{"compound": "Pt3S2O2", "space_group": "P4232", "method": "r²SCAN", "remark": "doubtful: the cell and its end members may not have kept one structure", "energy of mixing from Pt3O4 and Pt3S4 in the Pm-3n structure [meV/atom]": 237.4}